[DFT (r2SCAN)] Si substituting for Al near the a-Al₂O₃/a-SiO₂ interface, site in the amorphous Al₂O₃ film, 1.7 Å off interface 2, CN = 4 (O) (remark: one site in one model; a metastable level in HSE06; the glass itself may hold the carrier; includes a wider rearrangement of the stack; not converged with the cell's size; the same calculation in HSE06 missed its lab check): +1/0 trap level above the valence band edge of amorphous Al₂O₃ = 4.30 eV
[HSE06-D3(BJ)//r2SCAN+rVV10] clean AlN(10-10), reaction N2H4(g) → NH2* + NH2* (dissociative adsorption; NH2 goes to the Al atom and NH2 to the N atom) at two top atoms that face each other across a trough (bare Al and bare N), 1.23 nm² cell (remark: not checked against measurements): initial-state adsorption energy ΔE_ads (negative if energetically favourable) = -2.70 eV, E(product) − E(separated reactants) = -2.16 eV
[DFT (r2SCAN)] Bi diffusion along the coincidence interface of Cu(111) with bcc Ta(110), 14:10 coincidence cell, rotation angle 10.2°, Ta strained by 3.1% and -2.7% (remark: this method missed its lab check; an idealized interface): energy of substitutional Bi above the most favourable Bi configuration there = 0.01 eV, ΔE(Bi_Cu–V_Cu) vs. the lowest-energy Bi configuration there = 0.00 eV
[HISS] N-for-O substitution in amorphous Ga-Zn oxide with 1 Ga to every 2 Zn, O site with Ga–O = 1.85 Å and Zn–O = 2.01, 2.01, 2.10 Å before defect formation (remark: a learned potential made the glass; not checked against measurements, and a related check on crystals missed; a single hole may be bound too weakly; one site in one model; may include the glass's own relaxation): U_eff = -0.12 eV
[DFT (r2SCAN)] normal Si–Si bond carrying an added S atom close to the Si(001)/Si₄O₅N₂ interface, 0.1 angstroms inside the Si₄O₅N₂ (amorphous) from interface 2 (remark: one site in one model; one charge is only metastable; the passivant doesn't stay bonded at the defect; includes a wider rearrangement of the stack; the same calculation in HSE06 missed its lab check): trap energy ET − EV for the 0/-1 transition, referenced to the Si valence band = 1.80 eV, trap energy ET − EV for the 0/-2 transition, referenced to the Si valence band = 1.30 eV, trap energy ET − EV for the -1/-2 transition, referenced to the Si valence band = 0.80 eV
[DFT (r2SCAN)] InP in F4̄3m, vacant P site at the In-core 90° Shockley partial dislocation, Burgers vector 1/6⟨112⟩, line along ⟨110⟩, glide plane (111), core structure: glide set, with the double-period reconstruction, one defect per 16.7 Å of line (remark: not checked against measurements; includes the potential of a charged line, which depends on the cell): Fermi level above the bulk VBM at which the defect at the core changes between charge states +1 and 0 = 0.97 eV
[RPBE//r2SCAN+rVV10] a-SiO₂ surface, OH coverage 4.1 nm⁻², reaction O-H* + O-SiHMe2* → (O)2SiMe2* + H2 (later ligand exchange; following O-H* + SiH2Me2 → O-SiHMe2* + H2; the grafted Si is bonded to one O of the surface), 1.45 nm² supercell (remark: not checked against measurements; one patch of a glass that a learned potential made): ΔE_rxn (separated products) = -0.54 eV, reaction energy with products still adsorbed = -0.53 eV, E_des of the gaseous product = -0.01 eV
[HISS] O vacancy near the Al₂O₃/As-terminated GaAs(001) interface, 5.9 Å into the amorphous Al2O3 from interface 1, the upper As-terminated (001) face of GaAs against Al2O3, total charge +1, reaction: H in the O vacancy → the vacancy + H on a nearby anion (remark: one path at one site in one model; may include a change elsewhere in the stack; not checked against measurements): activation energy of the forward reaction = 2.87 eV
[ωB97M-V//ωB97X-D3(BJ)] homogeneous gas-phase protolytic reaction between Pt(CH₃O)Cl(CO)₂ and CH₃OH producing Pt(CH₃O)₂(CO)₂ and HCl (remark: this method missed its lab check on transition metals' reaction enthalpies): ΔH of reaction at 298 K = 83.4 kJ mol⁻¹, free enthalpy of reaction ΔrG at 100 °C and 1 bar = 92.9 kJ mol⁻¹, free enthalpy of reaction ΔrG at 200 °C and 1 bar = 95.4 kJ mol⁻¹, free enthalpy of reaction ΔrG at 300 °C and 1 bar = 97.8 kJ mol⁻¹, free enthalpy of reaction ΔrG at 400 °C and 1 bar = 100.2 kJ mol⁻¹
[DFT-PBEsol] Ru(0001) (clean), band of the symmetric Co-C stretch of CH bonded to two C and Co (one mode per cell) at the reacting site after the step CoCp(CO)2 → Co(C5H5)(CO)* + CO*, 1.0 nm² surface cell (remark: the product may have lower forms): average bond length for the stretching mode = 2.051 Å
[hybrid DFT (HSE06)] V_O complex with 2 N replacing 2 neighboring O, near the a-SiO₂/a-InGaZnO₄ interface, 0.3 angstroms inside the SiO₂ (amorphous) from interface 1 (remark: one site in one model; one charge is only metastable; involves a charge at which two N have bonded as N2 or its anion; the defect moves or rebonds away from this site; includes a wider rearrangement of the stack; an unsure charge correction; this method missed its lab check): +3/+2 trap level above the valence band edge of amorphous InGaZnO₄ = 2.82 eV
[TASK] N vacancy near the interface of pseudomorphic Al₀.₂₅Ga₀.₇₅N on GaN(0001), 1.0 Å into the Al0.25Ga0.75N from interface 1, the Ga face, (0001), of GaN against Al0.25Ga0.75N (remark: one site in one model; one charge is only metastable; the same calculation in HSE06 missed its lab check): +2/+1 trap level above the GaN valence band edge = -0.09 eV
[ωB97M-V//r2SCAN+rVV10] otherwise clean InAs(110) surface, reaction H2(g) + CH3* → H* + CH4(g) (exchange with a surface group; the molecule's H atom bonds to the surface group's C atom, and the rest of the molecule stays on the surface) at a surface In atom, adjacent As-H group, surface supercell of 1.57 nm² (remark: not checked against measurements): binding energy before reaction (negative if bound) = -0.12 eV, ΔE_rxn from the separated reactants to the separated products = -0.09 eV, reaction energy to the adsorbed product state, referenced to the separated reactants, before desorption = -0.35 eV, E_des of the gaseous product = 0.27 eV
[PBE0-D3(BJ)/SMD//B3LYP-D4 with no outer waters] aqueous complex formation ([Pt(C₂H₈N₂)(H₂O)₂]^2+ + C₂H₈N₂ = [Pt(C₂H₈N₂)₂]^2+ + 2 H₂O), ligand, in any protonation state: ethylenediamine (remark: the same calculation in ωB97M-V/SMD missed its lab check; the method's mean absolute error on like measurements is 10.0 log units): log10 of the stability constant at 25 °C = 31.3
[DFT (r2SCAN)] amorphous indium-gallium oxide (1:1 In:Ga), O atom (bonded to 3 In; 3.44 Å from the defect) at an O vacancy (charge 0; the missing O was bonded to 1 In and 2 Ga; nearest metals In at 1.3 Å, Ga at 1.6 Å, In at 3.5 Å, Ga at 3.5 Å and Ga at 3.5 Å) (remark: such values missed their lab check; a learned potential made the glass; includes a lasting rearrangement of the glass): nuclear quadrupole coupling constant C_Q of ¹⁷O = 5.14 MHz, quadrupole asymmetry parameter η = 0.67
[RPBE ΔSCF on r2SCAN+rVV10 geometries] bare Cu(111), surface Cu atom (bonded to 9 Cu, and to Cl and W of the adsorbate; 0.1 Å above the adsorbate-free surface's top heavy atom; one of 2 alike) beside intact adsorbed WCl5, coverage 1.14 per nm² (remark: its lab check passed, but had no case like this; may be in another magnetic state): BE(Cu 2p3/2) relative to the Fermi edge with single-line experimental calibration = 932.37 eV, Cu 2p3/2 core-level shift with respect to the substrate line = -0.44 eV
[hybrid DFT (HSE06)] 4H-SiC in P6₃mc, defect pair of a phosphorus substitutional on carbon and a scandium substitutional on silicon, 4H polytype, charge +1, spin 1/2, on the quasi-cubic site of C and the quasi-cubic site of Si, about Cs symmetry, nucleus: Sc with 4 C at 2.07 to 2.37 Å and 1 P at 2.43 Å, part of the defect, 2.14 Å from the atom with the most spin: net unpaired spin inside the atomic Voronoi polyhedron = 0.093 electrons, integrated s spin density inside the atomic PAW sphere = 0.004 electrons, p contribution to the site's PAW-sphere spin magnetisation = 0.031 electrons, atomic d spin population ρd (PAW sphere) = 0.090 electrons
[DFT (r2SCAN)] molybdenite (MoS₂) in P6₃/mmc, defect pair of an oxygen substitutional on sulfur and a titanium substitutional on molybdenum, 2H polytype, at the measured lattice, charge -2, Cs symmetry, atom: the defect's O, with 1 Ti and 2 Mo as neighbours: Einstein frequency along the stiffest axis (all other atoms fixed) = 516 cm-1, Einstein-oscillator wavenumber ν̃_E for one atom vibrating along its second-stiffest axis in an otherwise rigid lattice = 471 cm-1, lowest principal Einstein frequency of the atom with the rest of the lattice held fixed = 441 cm-1
[HSE06-D3//r2SCAN+rVV10] WF6 adsorbed on bare diamond(100), with symmetric dimers (2×1), coverage 0.99 per nm², reacted: split into WF4 (on C) and 2 × F (on C), 2 W-F bonds opened (remark: the same calculation in r2SCAN+rVV10 missed its lab check; other products may be lower): adsorption energy of the reacted state relative to the gas-phase molecule (negative if exothermic) = -2.48 eV
[DFT (r2SCAN)] In-Ga-Zn oxide (amorphous, 2:3:1 metal atomic ratio), O atom (neighbours Ga at 1.83 Å (which has 3 O), Ga at 1.88 Å (4 O), In at 2.47 Å (6 O); 3.23 Å from the defect) at an O vacancy (charge +1; the missing O was bonded to 1 In and 2 Ga; nearest metals Ga at 1.8 Å, In at 2.0 Å, Ga at 2.2 Å, Zn at 3.0 Å and In at 3.2 Å) (remark: a learned potential made the glass; this form is never the stable one in HSE06): local s spin magnetization inside the PAW sphere = 0.005 electrons, p spin population ρp inside the atom's PAW sphere = 0.050 electrons
[RPBE//r2SCAN+rVV10] hydroxylated m-HfO₂(1̄11) with 2.3 terminal and 2.3 bridging OH groups per nm², reaction O-H* + Ni(iPr-amd)2 → O-Ni(iPr-amd)* + HiPr-amd (first ligand exchange; iPr-amd = N,N'-diisopropylacetamidinato), 1.31 nm² supercell (remark: not checked against measurements; crowded by its periodic images): binding energy before reaction (negative if bound) = 1.75 eV
[RPBE//rev-vdW-DF2] surface reaction CCHCHCC* → CHCHC* + C2* on η2 CuAl(001) (Al/Cu termination, b < c < a setting) (remark: not checked against measurements): reaction energy for separately adsorbed reactants and products = 1.42 eV
[rev-vdW-DF2] CH₃ adsorbed on Si-terminated IrSi(011) (axes b < a < c) precovered with 5.1 F per nm², supercell area of 1.57 nm² (remark: this method missed its lab check on clean surfaces): adsorption energy, with more negative values meaning stronger binding = -2.05 eV, adsorption energy difference from the bare surface (positive if weaker) = 0.65 eV
[ωB97M-V//ωB97X-D3(BJ)] gaseous Ru(PF3)5, name: pentakis(trifluorophosphine)ruthenium (remark: not checked against measurements): IE_v = 9.09 eV, first adiabatic ionization energy = 7.77 eV, EA (adiabatic) = 1.29 eV, anion vertical detachment energy = 2.94 eV